Computed values

Task: estimate the revTPSS result for the (10-10) surface of K2HfH6 (potassium hafnium hydride) (space group No. 189) (5.4-Å-thick slab).
Answer: theoretical minimum direct energy gap 3.364 eV

Task: estimate the DFT (PBEsol) result for Pb4GeTe5 (11-20) (space group No. 166) (4.5-Å-thick slab).
Answer: theoretical minimum direct energy gap 0.922 eV

Task: estimate the TASK result for the (101) surface of Mg2GeSe4 (space group I-42m) (10.5 Å film).
Answer: theoretical minimum direct energy gap 2.861 eV
As measured, bulk Mg2GeSe4 (orthorhombic, Pnma) has a band gap of 2.02 eV (single crystal).

Q: What does optB88-vdW give for the (110) surface of CaSn2S3 (calcium tin sulfide) (space group No. 139) (8.6-Å-thick slab)?
A: The theoretical minimum direct energy gap is 0.857 eV.

Q: What does HISS+SOC give for a two-dimensional structure of GaAlSe3 (gallium aluminum selenide) (space group No. 36) (N = 2 layers)?
A: The theoretical minimum direct energy gap is 3.245 eV.

Q: What does r2SCAN+rVV10 give for a sheet of HfSnPtS6 (space group P312) (4 layers) (remark: doubtful: the cell may not be fully relaxed)?
A: The theoretical minimum direct energy gap is 1.755 eV.

Q: What does HSE06 hybrid DFT give for PbSnSSe (010) (space group No. 11) (6.3-Å-thick slab)?
A: The theoretical minimum direct energy gap is 1.412 eV.

Q: What does r2SCAN meta-GGA give for the (11-20) surface of LaNiSb (lanthanum nickel antimonide) (space group No. 194) (6.5-Å-thick slab)?
A: The theoretical minimum direct energy gap is 0.304 eV.